DFT results

r²SCAN + Landauer transport gives interstitial carbon at the 48.9° (1 -4 0)/(-10 -2 7) asymmetric Σ51 grain boundary in bcc Mo (site ranked 2 of 123 by stability with a machine-learned interatomic potential (1 = most stable), 0.81 solute atoms/nm²) (remark: this method missed its lab check on pure metals' clean boundaries) a specific resistance added to the clean boundary's of -0.033 fΩ m², a specific resistance of 0.986 fΩ m², a mean electron reflection probability (incident from the (1 -4 0) grain) of 55.6 %, a mean electron reflection probability (incident from the (-10 -2 7) grain) of 53.4 % and a Landauer conductance per area of 0.5522 ×10¹⁵ S/m².
r²SCAN + Landauer transport gives Mg substituting for Si at the (110) twin boundary in MnP-type NiSi (1.47 solute atoms per nm²) (remark: this method missed its lab check on pure metals' clean boundaries; may not be converged) a specific resistance added to the clean boundary's of 0.11 fΩ m², a specific resistance of 1.28 fΩ m², a mean electron reflection probability of 43.7 % and a Landauer conductance per area of 0.3410 ×10¹⁵ S/m².
r²SCAN + Landauer transport predicts that C solute at the Σ9 (221)[1-10] STGB in fcc Ir (at interstitial sites, 4.51 atoms nm⁻² of solute) (remark: this method missed its lab check on pure metals' clean boundaries; may not be converged) has a specific resistance added to the clean boundary's of 0.116 fΩ m², a specific resistance of 0.751 fΩ m², a mean electron reflection probability of 59.5 % and a Landauer conductance per area of 0.7923 ×10¹⁵ S/m².
PBEsol + Landauer transport gives Mo solute at the Σ9 (221)[1-10] STGB in fcc Cu (on Cu sites, solute coverage 2.61 atoms/nm²) (remark: the same calculation in r2SCAN missed its lab check on pure metals' clean boundaries; what a magnetic solute adds depends strongly on the functional; the functionals differ on the solute's moment; may not be converged; its magnetic state is unsure) a specific resistance added to the clean boundary's of 0.757 fΩ m², a specific resistance of 1.00 fΩ m², a mean electron reflection probability of 53.4 % and a Landauer conductance per area of 0.5318 ×10¹⁵ S/m².
LAK + Landauer transport gives C at the (10-11)[1-210] symmetric tilt grain boundary in hcp Ru (interstitial, 7.6 solute atoms per nm²) (remark: the same calculation in r2SCAN missed its lab check on pure metals' clean boundaries; the solute changed the boundary's structure; may not be converged) a specific resistance added to the clean boundary's of 0.383 fΩ m², a specific resistance of 0.671 fΩ m², a mean electron reflection probability of 52.2 % and a Landauer conductance per area of 0.7776 ×10¹⁵ S/m².
LAK + Landauer transport predicts that Ni on the Ru site at the Σ3 (112)[1-10] symmetric tilt grain boundary of CsCl-type RuAl (segregant areal density 1.15 nm^-2) (remark: the same calculation in r2SCAN missed its lab check on pure metals' clean boundaries; the solute hardly binds there; the solute's site lies off the boundary plane; may not be converged) has a specific resistance added to the clean boundary's of 0.066 fΩ m², a specific resistance of 0.763 fΩ m², a mean electron reflection probability of 51.0 % and a Landauer conductance per area of 0.6684 ×10¹⁵ S/m².
r²SCAN + Landauer transport gives B at the Σ5 (210)[001] symmetric tilt grain boundary in fcc Rh (interstitial, 1.24 solute atoms per nm²) (remark: this method missed its lab check on pure metals' clean boundaries; may not be converged) a specific resistance added to the clean boundary's of 0.012 fΩ m², a specific resistance of 0.321 fΩ m², a mean electron reflection probability of 43.0 % and a Landauer conductance per area of 1.341 ×10¹⁵ S/m².
LAK + Landauer transport predicts that Ti substitutionals on Si sites at the (101) TB in C54 TiSi2 (1.24 at./nm² of solute, a < b < c) (remark: the same calculation in r2SCAN missed its lab check on pure metals' clean boundaries; may not be converged) has a specific resistance added to the clean boundary's of 0.457 fΩ m², a specific resistance of 1.42 fΩ m², a mean electron reflection probability of 47.9 % and a Landauer conductance per area of 0.3371 ×10¹⁵ S/m².